We ran HSE06 hybrid DFT on tetragonal beryllium indium aluminum telluride (BeInAlTe4) [I-4] and found that its calculated band gap is 1.78 eV.
When K5Au4O8F [P4/m] is calculated with r2SCAN meta-GGA, the shear modulus is 20 GPa and the Young's modulus is 53 GPa.
We ran r2SCAN meta-GGA on cubic Tm-Zn-In compound Tm2ZnIn [Fm-3m] (remark: 4f moments left out) and found that its net magnetic moment is 0.00 μB/atom.
We ran r2SCAN+rVV10 on monoclinic barium lutetium telluride (BaLu2Te4) [C2/m] and found that its energy above competing phases is 54 meV/atom.
When tetragonal potassium strontium manganese antimonide (KSrMn2Sb4) [P4mm] is calculated with DFT (PBE), the volume is 29.6 Å³/atom.
When orthorhombic dysprosium rhenium osmium boride (Dy2ReOsB4) [Pmc21] is calculated with DFT (PBE), the density is 12.27 g/cm³ and the states at Fermi level is 0.55 per eV per atom.
We ran r2SCAN meta-GGA on orthorhombic V-Mo-Re compound VMo2Re [Immm] and found that its formation energy is -0.18 eV/atom.
We ran r2SCAN meta-GGA on orthorhombic copper titanium tin sulfide (CuTiSnS4) [Imma] and found that its net magnetic moment is 0.00 μB/atom.